Within DFT (PBEsol), the band of the antisymmetric deformation of SiH3 bonded to Si (2 modes per cell) at the reacting site before the step SiH3* → SiH* + H2(g) (at two bonded surface atoms (Si-SiH3 and Si-H)) on otherwise H-covered Si(110) (1.3 nm² cell) (remark: not checked against measurements) is found to have an infrared intensity per cell for polarization perpendicular to the surface of 2.3 km/mol. Within r2SCAN+rVV10, the band of the antisymmetric C-H stretch of CH3 bonded to Si (2 modes per cell) at the reacting site after the step O-H* + SiMe2(NMe2)2 → O-SiMe(NMe2)2* + CH4 on α-cristobalite SiO₂(101) surface with 4.9 single silanol groups per nm² (supercell cross-section 1.6 nm²) (remark: not checked against measurements; the product may have lower forms) is found to have an infrared intensity per cell for polarization perpendicular to the surface of 5.7 km/mol.